Crystal, Space group, Theory, n (r²SCAN), r2SCAN birefringence
Ag3Sn3Ge2As6, I-43m, "r²SCAN, on the structure from HSEsol, of the electrons alone, at long wavelengths", 4.001, 0.000